Crystal	Symmetry	Case	Theory	Remark	Result
alpha-quartz silica	No. 154	P atom occupying a Si lattice site paired with a Si vacancy, most stable geometry for each charge state	DD-r2SCAN	depends on the cell's size; the supercell may bias an open shell's anisotropy; not checked against measurements	linear strain dependence of the formation energy under in-plane biaxial tension on (001), defect charge +1, Fermi level pinned at the valence band edge -40 meV/%; rate of change of the formation energy with uniaxial-stress tensile strain along [100], q = +1, Fermi energy at the valence band edge, lowest value over orientations -105 meV/%; max. dE_f/dε over orientations (uniaxial stress ∥ [100], tensile ε > 0, q = +1, EF = E_VBM) 41 meV/%
alpha-alumina	No. 167	Mg atom occupying an Al lattice site paired with a Zn atom occupying an Al lattice site, most stable geometry for each charge state	DFT-r2SCAN	the supercell may bias an open shell's anisotropy; not checked against measurements	linear strain dependence of the formation energy under in-plane biaxial tension on (001), defect charge -1, Fermi level pinned at the valence band edge -317 meV/%; rate of change of the formation energy with uniaxial-stress tensile strain along [100], q = -1, Fermi energy at the valence band edge, lowest value over orientations -134 meV/%; max. dE_f/dε over orientations (uniaxial stress ∥ [100], tensile ε > 0, q = -1, EF = E_VBM) -94 meV/%
MgO	Fm-3m	Li on Mg's site next to N on O's site, in its lowest form at each charge	DD-r2SCAN	the supercell may bias an open shell's anisotropy; not checked against measurements	biaxial strain coefficient of the defect formation energy ((001) plane, tensile positive), lowest value over all orientations, charge state 0 -56 meV/%; biaxial strain coefficient of the defect formation energy ((001) plane, tensile positive), highest value over all orientations, charge state 0 -40 meV/%; minimum ∂E_form/∂ε over orientations, uniaxial tension along [110] with lateral relaxation, charge state 0 -62 meV/%; dE_f/dε for uniaxial stress ∥ [110] (ε > 0 in tension, q = 0, max. over orientations) 10 meV/%
rhombohedral lanthanum aluminate	-	F atom occupying an O lattice site paired with a Mg atom occupying an Al lattice site, most stable geometry for each charge state	HSEsol	rough, as the host's stress is far from linear; the supercell may bias an open shell's anisotropy; not checked against measurements	linear strain dependence of the formation energy under in-plane biaxial tension on (001), defect charge +2, Fermi level pinned at the valence band edge -253 meV/%; rate of change of the formation energy with uniaxial-stress tensile strain along [100], q = +2, Fermi energy at the valence band edge, lowest value over orientations -74 meV/%; max. dE_f/dε over orientations (uniaxial stress ∥ [100], tensile ε > 0, q = +2, EF = E_VBM) -17 meV/%